Task: estimate the r²SCAN result for a neutral Ti-site vacancy in Zn₉Ti₂La (space group C2/m) (36-atom cell).
Answer: electronic density of states near the Fermi level (within about 0.4 eV) 0.416 states/eV per atom, near-EF spin polarization -3.22 %, net spin magnetization integrated over the cell 6.846 μ_B and largest on-site spin moment 1.145 μ_B

Q: What does HSE give for Sb substituting for Si (site 1 of 3) in Y2PtNi3Si4 (space group P-4m2) (1 in 16)?
A: The electronic density of states near the Fermi level (within about 0.4 eV) is 0.347 states/eV per atom.

Q: What does LDA give for Fe₂CrMgB₄ (space group Pmmm)?
A: The electronic density of states near the Fermi level (within about 0.4 eV) is 0.570 states/eV per atom, the near-EF spin polarization is -2.85 % and the largest on-site spin moment is 1.006 μ_B.

Q: What does GGA-PBEsol give for a Bi-for-Sn substitution in Sn₄MoNb (space group I4/mcm) (1 in 16)?
A: The electronic density of states near the Fermi level (within about 0.4 eV) is 0.586 states/eV per atom.

Task: estimate the r²SCAN result for Ag9In4 (space group P-43m).
Answer: electronic density of states near the Fermi level (within about 0.4 eV) 0.215 states/eV per atom

Task: estimate the AM05 result for zinc-blende FeN (space group F-43m).
Answer: electronic density of states near the Fermi level (within about 0.4 eV) 0.716 states/eV per atom

Task: estimate the HSE result for La substituting for Y in YSc2Al (space group P4/mmm) (1 in 8).
Answer: electronic density of states near the Fermi level (within about 0.4 eV) 1.009 states/eV per atom

Q: What does LAK give for a neutral Ni-site vacancy (next to 4 Al, 4 Cu and 6 Ni) in Al₂CuNi₃ (space group P4/mmm) (24-atom cell) (remark: doubtful: the average over energy may be far from the value at the Fermi level itself, and can even change the other way)?
A: The electronic density of states near the Fermi level (within about 0.4 eV) is 0.448 states/eV per atom.

Q: What does HISS give for a Sr-for-La substitution in Pd₃La₂Ca (space group P4/mmm) (1 in 8)?
A: The electronic density of states near the Fermi level (within about 0.4 eV) is 0.450 states/eV per atom.

Task: estimate the optB88-vdW result for a neutral Pd-site vacancy in Cu₅Pd₂Rh (space group I4/mmm) (32-atom cell).
Answer: electronic density of states near the Fermi level (within about 0.4 eV) 0.864 states/eV per atom

Q: What does r²SCAN+SOC give for a neutral Ga-on-Mo antisite (site 3 of 3) in TiMo3Ga2C2 (space group P3m1) (32-atom cell)?
A: The electronic density of states near the Fermi level (within about 0.4 eV) is 0.461 states/eV per atom.

Task: estimate the PBEsol+D3(BJ) result for Ba2MgGa7 (space group P-4m2).
Answer: electronic density of states near the Fermi level (within about 0.4 eV) 0.306 states/eV per atom

Q: What does GGA-PBEsol give for Pt₃NbCa₂Ge₄ (space group P4̄m2)?
A: The electronic density of states near the Fermi level (within about 0.4 eV) is 0.455 states/eV per atom.

Q: What does GGA-PBEsol give for neutral Pt on the Fe site (site 2 of 3) in Al₄PtFe₃ (space group P4/mmm) (32-atom cell)?
A: The electronic density of states near the Fermi level (within about 0.4 eV) is 0.761 states/eV per atom, the near-EF spin polarization is -22.24 % and the largest on-site spin moment is 0.564 μ_B.

Q: What does HSE give for a Ge-for-In substitution in InPt₃ (space group C2/m) (1 in 8)?
A: The electronic density of states near the Fermi level (within about 0.4 eV) is 0.375 states/eV per atom.

Q: What does optB88-vdW give for ordered Ta₁.₅Nb₁.₅Pd (space group R32)?
A: The electronic density of states near the Fermi level (within about 0.4 eV) is 1.066 states/eV per atom.